DFT results

* W(110) (clean surface), reaction [C6H6N]* + Hf(MeCp)2Me2 → Me* + [C6H6N]Hf(MeCp)2Me* (Hf(MeCp)2Me2 = dimethylbis(methylcyclopentadienyl)hafnium) at a full inhibitor layer of aniline (bound by aniline → C6H6N* + ½ H2; 2.7 per nm²), 1.48 nm² surface unit cell: r2SCAN+rVV10 Bader partial charge on the reacting W atom in the transition-state structure 0.12 e, Bader partial charge on the reacting N atom in the transition-state structure -1.22 e, Bader partial charge on the reacting Hf atom in the transition-state structure 2.12 e, Bader partial charge on the reacting C atom in the transition-state structure -0.42 e